Simulation summary

hexagonal BN, boron-on-nitrogen antisite defect, at the measured lattice, charge +1, spin 1/2, about C1 symmetry, nucleus: N with 3 B at 1.44 to 1.47 Å, 2.81 Å from the atom with the most spin by DD-PBE0 on HSE06 geometries (remark: the state is in doubt) => a$_{iso}$(¹⁴N) 9.09 MHz, axial part b of the ¹⁴N hyperfine interaction (A∥ = a$_{iso}$ + 2b) 2.47 MHz, ¹⁴N nuclear quadrupole coupling constant -0.47 MHz, Voronoi atomic spin population ρ 0.035 electrons
GaN, substitutional rhenium impurity at the gallium site, charge +1, spin 1/2, about Cs symmetry, nucleus: N with 1 Re at 1.93 Å and 3 Ga at 1.98 to 2.00 Å, 1.93 Å from the atom with the most spin, mean of 2 alike by HSE => a$_{iso}$(¹⁴N) -2.14 MHz, axial part b of the ¹⁴N hyperfine interaction (A∥ = a$_{iso}$ + 2b) 2.59 MHz, Voronoi atomic spin population ρ 0.049 electrons, PAW-sphere p spin population of the atom 0.015 electrons
AlN, substitutional calcium impurity at the aluminum site next to a substitutional calcium impurity at the aluminum site, charge 0, spin 1, about C1 symmetry, nucleus: N with 3 Al at 1.90 to 1.95 Å and 1 Ca at 2.19 Å, 3.4 Å from the atom with the most spin by r2SCAN on HSE06 geometries (remark: in a test radical the isotropic part was over 25% off the all-electron value) => a$_{iso}$(¹⁴N) 20.7 MHz, axial part b of the ¹⁴N hyperfine interaction (A∥ = a$_{iso}$ + 2b) 16.4 MHz